| Formula | System | Theory | Remark | Isotropic part of the ¹⁷O hyperfine tensor [MHz] | Anisotropic part b of the ¹⁷O hyperfine interaction (A∥ = a_iso + 2b) [MHz] | ¹⁷O NQCC [MHz] | Local spin population from Voronoi analysis [electrons] |
|---|---|---|---|---|---|---|---|
| low quartz (SiO₂) | P–P complex (P_Si–P_Si), charge +1, spin 1/2, about C1 symmetry, nucleus: O with 1 P at 1.57 Å and 1 Si at 1.65 Å, 1.57 Å from the atom with the most spin | DD-PBE0 on HSE06 geometries | this charge is never the stable one | -28.9 | -7.28 | -7.82 | 0.039 |